Compound & Space group & Functional & Remark & Result \\
\hline
Cd2SSe & P3m1 & PBE+D4 & - & volume 27 Å^3/atom \\
cubic perovskite O3SnTi & - & r²SCAN+rVV10 & doubtful & me* 0.69 m₀ \\